Formula, System, Theory, Remark, Result
amorphous SiO2 with 4.1 OH per 100 Å² of surface, "reaction C5H9O2* + H* → tBuCOOH at a full inhibitor layer of pivalic acid (bound by tBuCOOH + OH* → C5H9O2* + H2O; 2.8 per nm²), in-plane cell area 1.45 nm²", ωB97M-V//r2SCAN+rVV10, "r2SCAN+rVV10 missed its lab check on layers' densities and losses; an approximate top, which may be no true saddle; an unconfirmed saddle; one patch of a glass that a learned potential made; the saddle covers only part of the step; the slab has a lower form", ΔE‡ 1.27 eV
SiHCl3 adsorbed on Si-terminated hexagonal MoSi2(10-11), -, detailed balance with unit sticking on optB88-vdW//rev-vdW-DF2, the same calculation in rev-vdW-DF2 missed its lab check on binding energies, common logarithm of the desorption rate coefficient k_des in s⁻¹ at 200 °C 11.0; common logarithm of the desorption rate coefficient k_des in s⁻¹ at 300 °C 11.7; common logarithm of the desorption rate coefficient k_des in s⁻¹ at 400 °C 12.2